First-principles data

formula	system	method	remark	isotropic ³³S hyperfine coupling a [MHz]	axial ³³S hyperfine coupling b (A∥ = a + 2b) [MHz]
aluminum nitride AlN	Ca_Al–S_N complex, charge +1, spin 1/2, about Cs symmetry, nucleus: S with 3 Al at 2.18 to 2.19 Å and 1 Ca at 2.47 Å, part of the defect, 3.52 Å from the atom with the most spin	HSE	the isotropic part lacks core polarization	-0.43	0.41